Calculated properties

| Formula | Symmetry | Functional | Shear modulus G [GPa] | Young's modulus E [GPa] |
|---|---|---|---|---|
| NbW2 | I4/mmm | DFT (r2SCAN) | 121 | 316 |